First-principles data

Al-terminated NiAl(100) with subsurface interstitial N, N adlayer at 4.5 at./nm² (3 at./cell), most weakly held atom buried at its energetically preferred site no more than 2.15 Å down, rest of the layer still on the surface; rev-vdW-DF2; largest displacement of a host atom (in the cell, from all its N atoms together): 0.84 Å; strain energy of the host lattice (in the cell, from all its N atoms together): 1.32 eV
C49-TiSi2(021), Si termination, with O in a subsurface interstitial site, axes a < c < b, 1.2 O atoms/nm², most stable site 2.37 to 4.73 Å deep; rev-vdW-DF2 (remark: the real surface would probably be partly covered by its own adatoms); largest displacement of a host atom: 0.37 Å; strain energy of the host lattice: 0.93 eV
subsurface B interstitial in Cu(110), areal boron concentration 1.8 nm⁻², lowest-energy configuration with the atom in the first 2.15 Å below the surface; rev-vdW-DF2 (remark: a host atom moved far off its site); largest displacement of a host atom: 1.45 Å; strain energy of the host lattice: 0.83 eV
subsurface interstitial Si under the Al-terminated θ-CuAl2(001) surface, 1.4 Si atoms/nm², most stable site 2.15 to 5 Å deep; rev-vdW-DF2 (remark: metastable, as a structure with a displaced host atom lies lower); largest displacement of a host atom: 0.79 Å; strain energy of the host lattice: 1.87 eV